We ran r²SCAN on K₂PtS₂ [Immm] ((010) biaxial strain, ε = +3%) and found that its maximum first-shell bond length around potassium is 4.097 Å and its strain along the (010) plane normal is -2.026 %.

When orthorhombic potassium niobium oxide ((001) biaxial strain, ε = +2.4%) is calculated with r²SCAN, the maximum first-shell bond length around potassium is 2.939 Å and the strain along the (001) plane normal is -1.302 %.